Computed values

Compound, Symmetry, Case, Method, Remark, Quadrupole interaction constant eQV_zz/h for zirconium-91 [MHz]
monoclinic O2Zr, P21/c, "Se_O defect, charge -1, spin 1/2, on the O site with 3 Zr at a mean 2.09 Å, about C1 symmetry, nucleus: Zr with 7 O at 2.06 to 2.31 Å, 5.59 Å from the atom with the most spin", DD-PBE0 on HSE06 geometries, not checked against measurements, -25.7